Simulation summary

With vdW-DF2, we obtain for a (110) film of CaP3 (about 11 Å thick, with As for the outermost P) a DOS within ~0.2 eV of E<sub>F</sub> of 0.432 states/eV per atom.
Calculations on a neutral Ta-on-Co antisite in Ta4CoP [I422] (24-atom cell) with PBEsol yield a DOS within ~0.4 eV of E<sub>F</sub> of 0.699 states/eV per atom.
With PBEsol, we obtain for the (100) ordered Ba<sub>0.75</sub>Sr<sub>0.25</sub> surface [C2/m] (9.2 Å thick) a DOS within ~0.2 eV of E<sub>F</sub> of 1.609 states/eV per atom.
With SevenNet-0 (machine-learned potential), we obtain for a neutral Rh vacancy defect (Vac<sub>Rh</sub>) in Mg<sub>4</sub>RhPd<sub>2</sub>Ag [R-3m] (32-atom supercell, referenced to the pure elements) a formation energy of 0.98 eV.
Calculations on a S atom occupying a Te lattice site (S<sub>Te</sub>) in Nb<sub>3</sub>Te<sub>2</sub> [I4/mmm] (1/10 substitution) with BEEF-vdW yield a DOS within ~0.4 eV of E<sub>F</sub> of 0.577 states/eV per atom.
Calculations on the (100) CaRh<sub>2</sub>GaGe surface [P4/nmm] (8.3 Å thick) with r2SCAN-L (remark: doubtful: it includes the strain energy of another functional's geometry) yield a γ<sub>surf</sub> of 1.24 J/m².
With r²SCAN, we obtain for a Fe atom occupying a Ni lattice site (Fe<sub>Ni</sub>) (site 2 of 3) in Hf<sub>2</sub>PdNi<sub>3</sub>Al<sub>2</sub> [P-4m2] (1/12 substitution) a DOS within ~0.4 eV of E<sub>F</sub> of 0.594 states/eV per atom.
Calculations on the (110) SrH<sub>4</sub>N<sub>2</sub> surface [I4<sub>1</sub>/amd] (9.6 Å thick) with LDA yield an ionization potential of 4.21 eV.
With HSE06, we obtain for the (100) Ta<sub>2</sub>PtPd<sub>4</sub> surface [C2/m] (4.4 Å thick) (remark: doubtful) a DOS within ~0.2 eV of E<sub>F</sub> of 0.324 states/eV per atom.
Calculations on Ca5Zn2Al [Fmmm] with r²SCAN yield a DOS within ~0.4 eV of E<sub>F</sub> of 0.745 states/eV per atom.
With rev-vdW-DF2, we obtain for a neutral Ca vacancy in Ca2RhPt3Sn4 [P-4m2] (30-atom cell) a DOS within ~0.4 eV of E<sub>F</sub> of 0.481 states/eV per atom.
With PBEsol+D3(BJ), we obtain for Ag<sub>4</sub>Hg<sub>2</sub>SeSI<sub>4</sub> [Cm] (remark: doubtful: it includes the strain energy of another functional's geometry) a formation energy referenced to the Cmc21 phases of Ag<sub>2</sub>HgSI<sub>2</sub> and Ag<sub>2</sub>HgSeI<sub>2</sub> of 0.487 meV atom⁻¹.
With LAK, we obtain for LaLuW<sub>3</sub>O<sub>12</sub> [Cc] (remark: doubtful: it includes the strain energy of another functional's geometry) an E<sub>f</sub> of -2.94 eV atom⁻¹.
With r²SCAN, we obtain for the (110) Zr<sub>2</sub>RuZn surface [P4/mmm] (11.5 Å thick) a nearest-neighbor distance averaged over all atoms of 2.772 Å, a slab thickness between the outermost nuclei of 9.319 Å and a minimum atomic pair distance r<sub>min</sub> of 2.665 Å.
Calculations on a neutral Au vacancy defect (Vac<sub>Au</sub>) (site 3 of 7) in Au<sub>12</sub>In<sub>3</sub>Bi [Amm2] (periodic cell with 32 atoms) with r2SCAN+SOC yield a DOS within ~0.4 eV of E<sub>F</sub> of 0.287 states/eV per atom.
With r2SCAN+SOC, we obtain for an Ir atom occupying a Nb lattice site (Ir<sub>Nb</sub>) in a sheet of PdNb<sub>2</sub>Te<sub>6</sub> (1/6 substitution) a DOS within ~0.4 eV of E<sub>F</sub> of 0.294 states/eV per atom.